First-principles data

At the HISS+SOC level, HfCuP (space group P-6m2) shows a calculated band gap of 0.00 eV.

At the rVV10 level, In6S2Se2Te5 (space group C2/m) (at the lattice parameters of Sb6S2Se2Te5) shows a lowest optical phonon at the zone centre (negative if imaginary) of -63.30 cm⁻¹.